Calculated properties

ScPt5As in P4/mmm (lattice parameters set to ScPt5P values) was studied in GGA-PBEsol, where its theoretical E_g equals 0.00 eV.
Within GGA-PBEsol, TiMnIrRu in P42/mmc is found to have an atomic volume of 13.7 Å^3/atom.
Within HSE, In2Ge2S7 in Fd-3m (under an applied pressure of 4 GPa) is found to have a theoretical E_g of 0.00 eV.
TaW3Cu2 in Cmmm ([010] axis strained uniaxially by +1.5%) was studied in HISS, where its theoretical E_g equals 0.00 eV.
Within GGA-PBEsol, Co2WGe3 in P-4m2 is found to have a K_0 of 179 GPa.
HfWO4 in P4/nmm (under biaxial strain of +2% in the (001) plane) was studied in PET-OMat-S (machine-learned potential), where its energy relative to the unstrained structure equals 14.97 meV per atom and its mean in-plane normal stress in the tension-positive convention equals 10.74 GPa.
Within GGA-PBEsol, PbAl2ZrO6 in Amm2 is found to have a theoretical E_g of 3.19 eV.
TaCrPt6 in P-6m2 was studied in HISS, where its theoretical E_g equals 0.00 eV.
PbNiPt2O6 in Cmmm was studied in PBEsol+SOC, where its DOS near E_F (about ±0.2 eV) equals 0.511 states/eV per atom.
Within v2-sregTM, ZrSnSe2Te2 in P-3m1 (+3% biaxial strain in the (0001) plane) is found to have a theoretical E_g of 0.00 eV.
BaAgAlF6 in P312 (under an applied pressure of 1.5 GPa) was studied in evGW0@r2SCAN, where its theoretical smallest direct gap equals 7.196 eV.
LaNiO2 in P4/mmm was studied in AM05+U, where its DOS near E_F (about ±0.2 eV) equals 0.314 states/eV per atom and its mean Fermi velocity ⟨v_F⟩ equals 4.871 10⁵ m/s.